When Zr on C's site in C (Fd-3m) (charge -1, spin 1/2, about D2d symmetry, nucleus: C with 3 C at 1.48 to 1.49 Å and 1 Zr at 1.93 Å, 1.93 Å from the atom with the most spin, mean of 4 alike) is calculated with PBEsol on HSE06 geometries, the isotropic ¹³C hyperfine coupling constant is -6.49 MHz, the ¹³C anisotropic hyperfine parameter b (A∥ = a + 2b) is -0.50 MHz and the N↑ − N↓ in the atom's Voronoi cell is 0.023 electrons.
When vanadium (V, which isn't a vacancy) on Si's site in 3C-SiC (F-43m) (3C polytype, charge 0, spin 1/2, about D2d symmetry, nucleus: C with 3 Si at 1.87 to 1.88 Å and 1 V at 1.96 Å, 1.96 Å from the atom with the most spin, mean of 4 alike) is calculated with PBEsol on HSE06 geometries (remark: not a gapped ground state in this method), the isotropic ¹³C hyperfine coupling constant is -10.7 MHz, the ¹³C anisotropic hyperfine parameter b (A∥ = a + 2b) is 0.41 MHz and the N↑ − N↓ in the atom's Voronoi cell is -0.003 electrons.